DFT results

r²SCAN predicts that interstitial Zr in ZrSi2 in Cmcm (remark: a host atom left its site as it relaxed) has a relaxation volume in a 216-site supercell of 27.8 Å3, a nearest defect atom–Si distance of 2.68 angstrom and a Bader charge on the Zr point-defect atom of 0.94 e.
HSE06 gives tantalum substituting for silicon (Ta_Si) in beta-Si₃N₄ (in its lowest form at each charge) (remark: not checked against measurements) a V_rel (q = 0) of 10.4 Å3.
DD-r²SCAN predicts that phosphorus substituting for gallium (P_Ga) in GaN (in its lowest form at each charge) (remark: not checked against measurements) has a relaxation volume for q = +2, EF at the VBM of -5.1 Å3, a charge-state +2 relaxation volume, Fermi level pinned to the conduction band edge of 6.9 Å3, a slope of defect formation energy vs. (001) biaxial tensile strain, charge state +2, Fermi level at VBM of 45 meV/% and a linear coefficient of E_f(ε) for uniaxial stress in the [100] direction, ε > 0 in tension, charge state +2, εF at the VBM of 15 meV/%.
r²SCAN predicts that a silicon self-interstitial (Siᵢ) in RuSi in Pm3̄m has a relaxation volume in a 216-site supercell of 25.7 Å3 and a nearest defect atom–Si distance of 2.13 angstrom.